Formula; System; Functional; Smallest Ce–O_carboxyl WBI; Ce–O(ligand carboxyl) Wiberg bond order (max.); min. Ce–O(aqua) Wiberg bond order (WBO); Maximum Ce–OH₂ Wiberg bond index
aqueous [Ce(C3H3O4)(H2O)7]³⁺; "tricapped trigonal prismatic, singlet, ligand bound by 2 carboxyl O, protonated at carboxyl O; ligand, in any protonation state: malonate"; ωB97M-V/SMD//B3LYP-D4 with no outer waters; 0.40; 0.94; 0.38; 0.43